| crystal | symmetry | functional | a* minus b* in the CIE L*a*b* colour space |
|---|---|---|---|
| FeCo3Si8 | Pm-3m | r²SCAN | 17 |
| trigonal Li$_2$CaBi$_2$ intermetallic | P$\bar{3}$m1 | r²SCAN | 14 |
| orthorhombic La$_3$Ir intermetallic | Pnma | r²SCAN | -5.0 |
| trigonal hafnium zirconium nitride (Hf$_2$Zr$_3$N$_4$) | P$\bar{3}$m1 | r²SCAN | -9.0 |